- Ti3SiO(130) slab [Cmcm, #63], outermost layer Si, subsurface Ti: r2SCAN shift of the outer Si atoms toward the vacuum, relative to the slab midplane 0.15 Å
- SrIrO4 [Pbcm], (001) surface, ending in half a plane of IrO over O: r2SCAN shift of the outer Ir atoms toward the vacuum, relative to the slab midplane -0.21 Å, shift of the outer O atoms toward the vacuum, relative to the slab midplane -0.36 Å